Task: estimate the r²SCAN result for FNb2O7Ta (space group Cmmm).
Answer: EFG Vzz (Ta) 46.3 ×10²¹ V/m², Ta quadrupolar asymmetry parameter ηQ 0.65, Ta quadrupolar coupling magnitude 3547 MHz, highest Ta NQR frequency 726 MHz, EFG Vzz (Nb) -15.7 ×10²¹ V/m² and Nb quadrupolar asymmetry parameter ηQ 0.83

Q: What does r²SCAN+rVV10 give for As2Ba2Mg (space group Ibam)?
A: The calculated VBM–CBM gap is 0.9 eV.

Task: estimate the r²SCAN+rVV10 result for SrCaCdAsP (space group Cmc21).
Answer: average QTAIM atomic volume of Sr 20.5 Å^3, average QTAIM atomic volume of Ca 13.8 Å^3, average QTAIM atomic volume of Cd 21.7 Å^3, average QTAIM atomic volume of As 37.9 Å^3 and average QTAIM atomic volume of P 33.0 Å^3

Task: estimate the r²SCAN result for CaNiSi (space group P21/c).
Answer: first-neighbor distance r(Ni–Si) 2.22 angstrom and first-neighbor distance r(Ca–Ni) 2.79 angstrom

Task: estimate the r²SCAN result for AgInRhY (space group F-43m).
Answer: plasma frequency 5.41 eV, vF,rms 6.24 ×10⁵ m/s and ρλ 10.7 ×10⁻¹⁶ Ω m²

Task: estimate the HSE06 result for Cs2CuBr4 (space group P4/mmm).
Answer: magnitude of the largest Cu magnetic moment within atomic spheres 0.54 Bohr magnetons

Task: estimate the r²SCAN result for Cu2Zn9Zr (space group I4_1/amd).
Answer: nearest-neighbour spacing d(Zn–Zn) 2.46 angstrom, first-neighbor distance r(Cu–Zn) 2.49 angstrom and first-neighbor distance r(Zr–Zn) 3.11 angstrom

Q: What does r²SCAN give for PtSc2Sn (space group P4/mmm)?
A: The spectral extent of optical hyperbolicity is 0.00 eV and the mean imaginary part of the interband dielectric function from 800 to 2500 nm is 31.

Task: estimate the r²SCAN result for Ge3HfIr4La2 (space group P-4m2).
Answer: 5d-projected electron count per La site in the occupied bands 2.1, EF-referenced center of mass of the occupied La 5d partial DOS -2.82 eV, 4f-projected electron count per La site in the occupied bands 0.2, EF-referenced center of mass of the occupied La 4f partial DOS -2.12 eV, 5d-projected electron count per Hf site in the occupied bands 2.9 and EF-referenced center of mass of the occupied Hf 5d partial DOS -2.99 eV

Task: estimate the r²SCAN+rVV10 shifted to the HSE06 gap result for Rb5Br4F (space group I4).
Answer: direct absorption onset at α = 1 μm⁻¹ 5.51 eV, calculated E_onset − Eg 0.03 eV, direct absorption onset at α = 10 μm⁻¹ 6.50 eV, optical absorption coefficient for vertical transitions at a wavelength of 589 nm 0.00 per μm and limiting efficiency of a 0.5-micrometre-thick solar cell based on the direct absorption spectrum 0.0 %

Task: estimate the r²SCAN result for BaO12Sr3Zr4 (space group Pm).
Answer: elastic modulus c46 0.2 GPa

Task: estimate the r²SCAN result for scheelite-type AsLaO4.
Answer: first-neighbor distance r(As–O) 1.70 angstrom and first-neighbor distance r(La–O) 2.51 angstrom

Q: What does r²SCAN give for Ag2Ca3Pd2 (space group Cmmm)?
A: The Re(ε) at 633 nm is -4.7 and the imaginary part of the dielectric function at 633 nm is 9.1.

Q: What does r²SCAN+rVV10 shifted to the HSE06 gap give for Ag2MgSiTe4 (space group I-42m)?
A: The static refractive index n(0) is 2.79, the clamped-ion dielectric permittivity ε(∞) is 7.76, the refractive index at 589 nm is 3.23, the optical birefringence (λ → ∞) is 0.121, the birefringence (λ = 589 nm) is 0.342 and the direct absorption onset at α = 1 μm⁻¹ is 1.51 eV.

Task: estimate the r²SCAN+SOC result for AcBe2H8Na (space group P-3).
Answer: valence-band spin splitting 0.00 meV, α (VB spin splitting) 0.00 eV Å, energy separation of the spin-split conduction bands 0.00 meV and CB spin-splitting coefficient α 0.00 eV Å

Task: estimate the r²SCAN+rVV10 result for α-O6Pb3S.
Answer: conduction-band effective mass along b 0.73 mₑ, electron effective mass at 17° from the normal to the ab plane 1.3 mₑ and electron m* at 17° relative to the a axis 4.1 mₑ

Q: What does r²SCAN give for B6Ir12Y (space group R-3m)?
A: The ħω_p (intraband, unscreened) is 2.75 eV, the solar energy absorption of an opaque layer is 42 %, the luminous transmittance T_lum for a 10 nm thin film is 15 %, the spectral extent of optical hyperbolicity is 0.00 eV and the mean imaginary part of the interband dielectric function from 800 to 2500 nm is 36.

Q: What does HSE06 give for SmBiO4 (space group C2/c) (remark: 4f levels left out)?
A: The calculated Eg^dir is 2.34 eV, the calculated energy gap including spin-orbit interaction is 2.28 eV and the calculated Eg^dir (with SOC) is 2.36 eV.

Q: What does r²SCAN give for AgMg2Sn2 (space group Cmmm)?
A: The interband part of Im ε(ω) at a photon energy of 0.5 eV is 129, the interband part of Im ε(ω) at a photon energy of 0.75 eV is 106, the interband part of Im ε(ω) at a photon energy of 1 eV is 66, the interband part of Im ε(ω) at a photon energy of 1.25 eV is 37, the interband part of Im ε(ω) at a photon energy of 1.5 eV is 23 and the interband part of Im ε(ω) at a photon energy of 2 eV is 8.6.

Task: estimate the r²SCAN+rVV10 shifted to the HSE06 gap result for Pd2Se3 (space group Cmcm).
Answer: static refractive index n(0) 3.50, clamped-ion dielectric permittivity ε(∞) 12.3, refractive index at 589 nm 4.19, optical birefringence (λ → ∞) 0.317, birefringence (λ = 589 nm) 1.823 and direct absorption onset at α = 1 μm⁻¹ 1.42 eV

Task: estimate the r²SCAN result for CdPd5Se (space group P4/mmm).
Answer: mean Bader effective charge QB of Pd -0.09 e, mean Bader effective charge QB of Cd 0.55 e and mean Bader effective charge QB of Se -0.12 e

Task: estimate the r²SCAN result for LiNpCu2P2 (space group P-3m1).
Answer: mean imaginary part of the interband dielectric function from 800 to 2500 nm 12

Task: estimate the r²SCAN result for ClOSb (space group P2_1/c).
Answer: elastic modulus c44 19.3 GPa, elastic modulus c55 8.7 GPa, elastic modulus c66 12.1 GPa, elastic modulus c15 3.4 GPa, elastic modulus c25 -2.0 GPa and elastic modulus c35 -3.6 GPa

Q: What does r²SCAN+rVV10 give for CsLuMnS3 (space group Cmcm)?
A: The largest on-site spin moment (sphere-integrated) is 3.97 Bohr magnetons.